Within r2SCAN+rVV10 with HSE06 band edges, BaF₂(111) grown on CaCrO₄(100) is found to have a VBM of BaF₂ relative to CaCrO₄ of -0.699 eV and a CBM of BaF₂ relative to CaCrO₄ of 4.58 eV. Within r2SCAN+rVV10, BAs(110) covered by ScAlN₂(110) [wurtzite (10-10)] is found to have a work of separation per unit area of 2.54 J/m2, a shortest nearest-neighbour distance across the interface of 1.54 Å and an interface dipole of -2.89 eV.